DFT results

crystal & space group & system & theory & remark & result \\
\hline
GaAl7N8 & Cm & Re on Al's site, an ordered alloy, on the 4b site with 4 N neighbours at a mean 1.89 Å, with the pure elements as reservoirs & hybrid DFT (HSE06) & a hybrid suits this metal reservoir poorly; not checked against measurements & formation energy (EF = Eg/2) 6.46 eV; defect charge state q (EF at midgap) 1 e; formation energy E_f of the defect with charge +4 for a Fermi level at the top of the valence band 0.92 eV; formation energy E_f of the defect with charge +3 for a Fermi level at the top of the valence band 0.96 eV; formation energy E_f of the defect with charge +2 for a Fermi level at the top of the valence band 1.57 eV; formation energy E_f of the defect with charge +1 for a Fermi level at the top of the valence band 3.84 eV \\
amorphous In-Ga-O with In:Ga = 2:1 & - & O atom (bonded to 2 In and 1 Ga; 3.77 Å from the defect) at interstitial H (charge -1; as H on metal; nearest metals In at 1.8 Å, Ga at 2.5 Å, Ga at 2.8 Å, Ga at 2.9 Å and Ga at 3.0 Å) & HSE06 on r²SCAN geometries & such values missed their lab check; a learned potential made the glass; usually not the lowest form at this charge; includes a lasting rearrangement of the glass & C_Q (e²qQ/h) of ¹⁷O 4.20 MHz \\